First-principles data

According to PET-OMat-S (machine-learned potential), La4Pt (P2/m, no. 10) has a lowest optical phonon at the zone centre (negative if imaginary) of 44.08 cm⁻¹. According to DFT-r2SCAN, FeB-type hafnium monosilicide (sheared by +2.25% between the [010] and [100] axes) has a lowest optical phonon at the zone centre (negative if imaginary) of 108.7 cm⁻¹. According to DFT-r2SCAN, CsRbLi2Zn2O4 (C222) (+1% uniaxial strain along [001]) has a lowest optical phonon at the zone centre (negative if imaginary) of 48.49 cm⁻¹, a mean electronic relative permittivity of 3.419 and a long-wavelength refractive index (mean over directions) of 1.849. According to DFT-r2SCAN, Sn4CdS3Se2 (I4mm, no. 107) (cell parameters taken from Pb4CdS3Se2) has a lowest optical phonon at the zone centre (negative if imaginary) of -129.6 cm⁻¹. According to PET-OMat-S (machine-learned potential), BaAl5 (P6/mmm, no. 191) has a lowest optical phonon at the zone centre (negative if imaginary) of 60.35 cm⁻¹. At the DFT-HSE06 level, AuAl (Pnma, no. 62) shows a lowest optical phonon at the zone centre (negative if imaginary) of 42.43 cm⁻¹. According to DFT-r2SCAN, CaIn2Se4 (Fd-3m) has a lowest optical phonon at the zone centre (negative if imaginary) of 44.47 cm⁻¹, a mean lattice thermal conductivity at 300 K of 1.709 W/(m K) and a mean lattice thermal conductivity at 300 K with a single isotope of each element of 1.712 W/(m K). At the DFT-HSE06 level, WCu5 (R32) shows a lowest optical phonon at the zone centre (negative if imaginary) of 84.31 cm⁻¹. At the DFT-r2SCAN level, Fe3Ge (Pm-3m) (-0.8% biaxial strain in the (001) plane) shows a lowest optical phonon at the zone centre (negative if imaginary) of 192.9 cm⁻¹. According to HISS+SOC, Sr3Sb2O8 (R-3m, no. 166) has a lowest optical phonon at the zone centre (negative if imaginary) of -104.5 cm⁻¹. According to DFT-r2SCAN, FePt5 (Cmmm, no. 65) has a lowest optical phonon at the zone centre (negative if imaginary) of 93.58 cm⁻¹. At the DFT-PBEsol level, HfTi4ZrN6 (P4/mmm, no. 123) shows a lowest optical phonon at the zone centre (negative if imaginary) of 91.74 cm⁻¹, a resistivity from phonons at 300 K (in the basal plane) of 19.79 μΩ cm, a resistivity from phonons at 300 K (along c) of 46.92 μΩ cm, an electron-phonon coupling constant λ of 0.749 and an electrons' mean free path at 300 K of 3.560 nm. According to MACE-MPA-0 (machine-learned potential), PbGeTe4 (I422) (+0.5% biaxial strain in the (001) plane) has a lowest optical phonon at the zone centre (negative if imaginary) of -100.3 cm⁻¹. At the DFT-r2SCAN level, InAuSb2 (P-4m2, no. 115) shows a lowest optical phonon at the zone centre (negative if imaginary) of 21.94 cm⁻¹. At the optPBE-vdW level, MgTiCu4 (F-43m, no. 216) shows a lowest optical phonon at the zone centre (negative if imaginary) of 83.57 cm⁻¹. According to HISS, SrPt3In2 (P6/mmm, no. 191) has a lowest optical phonon at the zone centre (negative if imaginary) of -51.26 cm⁻¹. At the GAM level, CaCu2In (P4/mmm, no. 123) shows a lowest optical phonon at the zone centre (negative if imaginary) of 63.84 cm⁻¹. According to PET-OMat-S (machine-learned potential), kotulskite (PdTe) (P63/mmc) has a lowest optical phonon at the zone centre (negative if imaginary) of 68.02 cm⁻¹. At the PET-OMAD-S (machine-learned potential) level, Sn3NO4F3 (R3, no. 146) (external pressure of 2.5 GPa) shows a lowest optical phonon at the zone centre (negative if imaginary) of 55.81 cm⁻¹. At the DFT-HSE06 level, Ag2CdZrS4 (I-42m) (-0.5% biaxial strain in the (100) plane) shows a lowest optical phonon at the zone centre (negative if imaginary) of 40.95 cm⁻¹. At the DFT-r2SCAN level, Mo2WRu3Ni6 (C2/m, no. 12) (-1.2% equibiaxial strain in (001)) shows a lowest optical phonon at the zone centre (negative if imaginary) of 88.83 cm⁻¹. According to DFT-HSE06, TaPd2 (Cmcm, no. 63) (+1.6% equibiaxial strain in (001)) (remark: doubtful) has a lowest optical phonon at the zone centre (negative if imaginary) of 18.81 cm⁻¹. At the PET-OMat-S (machine-learned potential) level, Sc2ZnAl3 (R-3m, no. 166) (-0.75% equibiaxial strain in (0001)) shows a lowest optical phonon at the zone centre (negative if imaginary) of 121.6 cm⁻¹. According to DFT-PBEsol, brookite titanium(IV) oxide (-0.8% strain applied along the [001] axis) has a lowest optical phonon at the zone centre (negative if imaginary) of 121.5 cm⁻¹, a mean electronic relative permittivity of 7.089 and a long-wavelength refractive index (mean over directions) of 2.663. Experiment gives unstrained TiO2 (brookite, Pbca) a refractive index of 2.6 (at 589 nm, single listed value). Experiment gives unstrained TiO2 (rutile, P42/mnm) an electronic permittivity of 7.37 (weighted mean over directions).